DFT results

| Crystal | Symmetry | System | Method | Remark | Result |
|---|---|---|---|---|---|
| Mg4Au2Sn | R-3m | (10-11) surface, 11.9 Å film | WC | - | N(E) within ~0.2 eV of EF 0.346 states/eV per atom |
| La6C2N | C2/m | - | PBEsol | - | N(E) within ~0.2 eV of EF 0.817 states/eV per atom; Voigt–Reuss–Hill shear modulus 10.35 GPa; E_Hill 28.56 GPa; νH 0.381; longitudinal wave speed cL in a polycrystal 2.949 km/s; transverse sound velocity vt of the polycrystalline aggregate 1.295 km/s |
| Ca2Cu3Zn | P63/mmc | (10-10) surface, 9.2 Å film | r2SCAN+rVV10 | doubtful | N(E) within ~0.2 eV of EF 0.519 states/eV per atom |
| Rh2AgSn4 | R-3m | (10-11) surface, 10.9 Å film | LDA | - | N(E) within ~0.2 eV of EF 0.643 states/eV per atom |
| CoSn | - | (10-10)-oriented slab, thickness ≈ 10 Å, Pb substituted for the outermost Sn | PBEsol | - | N(E) within ~0.2 eV of EF 1.162 states/eV per atom; spin polarisation of the electronic states near the Fermi level -15.29 %; highest spin moment of any atom 0.490 Bohr magnetons |
| Sc2Mn2Ga2C | C2/m | (100) surface, 8.7 Å film | r2SCAN+rVV10 | - | N(E) within ~0.2 eV of EF 0.543 states/eV per atom; spin polarisation of the electronic states near the Fermi level 9.61 %; highest spin moment of any atom 3.656 Bohr magnetons |
| Rh3Sn4 (11-20) | R-3m | 10.2 Å thick film | HSE06 | - | N(E) within ~0.2 eV of EF 0.414 states/eV per atom |
| LaRu (11-20) | P63/mmc | 4.9 Å thick film | HSE06 | - | N(E) within ~0.2 eV of EF 0.599 states/eV per atom |